- hexagonal CdTe(11-20) slab, 9.3 Å thick film: GGA-PBE mean distance to the closest neighbouring atom 2.808 Å, extent of the slab's atomic coordinates along the surface normal 7.420 Å, minimum interatomic distance 2.787 Å